DFT results

cristobalite-like GeSe₂ (I4̄2d), Ge-site Pb, atoms exchanged with reservoirs of the pure elements; DFT-HSE06 (remark: not checked against measurements); defect formation energy with E_F halfway between the VBM and CBM 0.92 eV; defect charge state q (E_F at midgap) 0.00 e; energy of formation for net charge 0 with the electron chemical potential at the VBM 0.92 eV; energy of formation for net charge -2 with the electron chemical potential at the VBM 4.33 eV
ordered ZnSe₀.₂₅S₀.₇₅ (P4̄3m), Zn-site Er, ordered alloy, elemental reference states for all atomic chemical potentials; r2SCAN with HSE06 band edges (remark: the guest's 4f shell is frozen; not checked against measurements); defect formation energy with E_F halfway between the VBM and CBM -1.87 eV; defect charge state q (E_F at midgap) 1 e
ferroelectric SrBi₂Ta₂O₉, Sr-site Pt, under the most favourable growth conditions for the dopant, Δμ_Pt = 0 eV and Δμ_Sr = -6.16 eV relative to the elemental phases; r2SCAN with HSE06 band edges (remark: not checked against measurements); defect formation energy with E_F halfway between the VBM and CBM 2.16 eV
ordered In₀.₂₅Al₀.₇₅As (P4̄3m), interstitial Co, ordered alloy, elemental reference states for all atomic chemical potentials; rev-vdW-DF2 with HSE06 band edges (remark: a lower state may be missing; not checked against measurements); defect formation energy with E_F halfway between the VBM and CBM 2.15 eV; defect charge state q (E_F at midgap) 1 e